Task: estimate the DFT-PBEsol result for ilmenite-type NbLiO3 (remark: doubtful: it includes the strain energy of another functional's geometry).
Answer: energy relative to the R-3c structure -12.66 meV/atom